DFT results

r²SCAN+rVV10 run on clean (110) surface of molybdenum, surface Mo atom (bonded to 10 Mo, and to 3 C of the adsorbate; 0.1 Å above the adsorbate-free surface's top heavy atom) beside intact adsorbed pyridine, surface coverage 0.89 nm⁻² finished: minimum Mo–Mo bond length = 2.73 Å, length of the longest molybdenum–molybdenum bond = 3.15 Å, minimum Mo–C bond distance to the adsorbed species = 2.20 Å, d_max(Mo–C_ads) = 2.54 Å